DFT results

* CrRhGa2 (Fm-3m): DFT-r2SCAN electronic density of states at the Fermi level N(E_F) 0.47 per eV per atom
* orthorhombic KGa (Pnma, No. 62): DFT-r2SCAN intensity reflection coefficient at 450 nm 42 %, intensity reflection coefficient at 550 nm 42 %, intensity reflection coefficient at 633 nm 34 %, intensity reflection coefficient at 650 nm 32 %
* rhombohedral CaAg2Zn9 (R-3m, No. 166): DFT-r2SCAN shortest Zn–Zn distance 2.50 Å, nearest-neighbour bond length d(Ag–Zn) 2.90 Å, nearest-neighbour bond length d(Ca–Zn) 2.97 Å
* tetragonal Y5Ir2Sb (I4/mcm, No. 140): DFT-r2SCAN electronic density of states at the Fermi level N(E_F) 0.83 per eV per atom
* orthorhombic Na5IO4Cl2 (Amm2, No. 38): DFT-r2SCAN energy separation ΔE to the next valence band 0.25 eV
* monoclinic La2PtGa (P21/m, No. 11): DFT-r2SCAN elastic tensor component C46 0.6 GPa
* orthorhombic Ce2NCl2F (Ibam, No. 72): r2SCAN+U average electron effective mass 1.30 mₑ
* tetragonal Ca2OsO6 (P42/mnm, No. 136): DFT-r2SCAN nearest-neighbour bond length d(Os–O) 1.84 Å, nearest-neighbour bond length d(Ca–O) 2.28 Å
* Sr2CaWN4 (Pmn21): DFT-r2SCAN n-type DOS effective mass 2.1 mₑ, conduction band effective density of states N_c at 300 K 7.6e+19 per cm³, energy distance from the lowest conduction band to the next 0.16 eV, hole eff. mass 1.8 mₑ, effective hole mass for density of states calculations 1.9 mₑ, hole effective density of states (Nv) at 300 K 6.4e+19 per cm³
* tetragonal CoZnAs (P4/nmm, No. 129): DFT-r2SCAN mean imaginary part of the interband dielectric function from 800 to 2500 nm 20
* triclinic BaAg2SnTe3Se (P1, No. 1): r2SCAN+rVV10 occupation n_5p per Sn atom 2.2, occupation n_5s per Te atom 1.8, tellurium 5s band centre (filled states only, valence band top at zero) -11.35 eV, occupation n_5p per Te atom 4.7, tellurium 5p band centre (filled states only, valence band top at zero) -2.73 eV, occupation n_4p per Se atom 4.8
* orthorhombic DyPtSi (Pnma, No. 62): DFT-r2SCAN (remark: metallic, and in good metals electrons carry most of the heat) electronic part of the thermal conductivity at 300 K derived from the electrical resistivity via the W–F law 21 W/m-K, B/G ratio 2.07, longitudinal acoustic velocity 4.50 km/s, transverse sound velocity 2.44 km/s, average sound velocity 2.72 km/s, Debye characteristic temperature 306 K, κ_ph,min 0.75 W/m-K
* tetragonal In6SnBi (P4/mmm, No. 123), 119Sn Mössbauer spectrum: DFT-r2SCAN δ(Sn) relative to CaSnO3 or SnO2 2.79 mm/s, Mössbauer quadrupole splitting of tin -0.31 mm/s, principal component of the electric field gradient at the tin site 3.70 ×10²¹ V/m², tin electric field gradient (EFG) asymmetry parameter 0.00
* tetragonal Ag5CuCl8 (I-4, No. 82): r2SCAN+U+rVV10 ω_p 0.90 eV, square root of the mean-square Fermi velocity 1.23 ×10⁵ m/s, ρ·λ 82.4 ×10⁻¹⁶ Ω m², minimum plasma frequency 0.76 eV, largest intraband plasma frequency 0.96 eV, ρ × λ (best axis) 74.0 ×10⁻¹⁶ Ω m²
* rhombohedral K2PbTeO6 (R3, No. 146): DFT-r2SCAN electron effective mass in the ab plane 0.42 mₑ, electron effective mass along c 0.96 mₑ
* tetragonal La8AuGe5 (I-4, No. 82): DFT-r2SCAN avg. Bader charge (La) 1.38 e, avg. Bader charge (Au) -1.68 e, avg. Bader charge (Ge) -1.87 e